With PBE0, we obtain for SrCrHf7O16 [P1] (remark: the magnetic order is undecided) a net magnetization of 0.16 μB per atom.